According to r2SCAN+rVV10, CaLa4S5 (I4/m) has a volume-normalized absorption cross section of a small nanosphere in water (400–700 nm) of 35 μm²/μm³ and a volume-normalized absorption cross section of a small nanosphere in water (700–1350 nm) of 21 μm²/μm³.